When Cu substituting for Ni in NiSi2 (space group Fm-3m) (1 in 8) is calculated with DFT (PBEsol), the density of states within about 0.4 eV of the Fermi level is 0.304 states/eV per atom.
We ran PBE+D3(BJ) on ZrTiBr3Cl3 (space group P31m) and found that its density of states within about 0.4 eV of the Fermi level is 0.391 states/eV per atom, its spin polarisation near the Fermi level is 56.54 % and its largest spin moment on one atom is 0.455 μB.